First-principles data

diamond cubic Si, Mg in an interstitial position (Mg_i), q = +1, S = 1/2, approximately T_d symmetry
functional: r2SCAN on HSE06 geometries
remark: probably depends on the cell's size; sensitive to the k-mesh
total magnesium spin population: 0.10 electrons
total silicon spin population: 0.90 electrons

monoclinic ZrO2 (space group P21/c), Mg on Zr's site next to Ta on Zr's site, charge 0, spin 1/2, about C1 symmetry
functional: PBEsol on HSE06 geometries
remark: this charge is never the stable one
total magnesium spin population: 0.00 electrons
total oxygen spin population: 1.04 electrons
total tantalum spin population: 0.00 electrons
total zirconium spin population: -0.04 electrons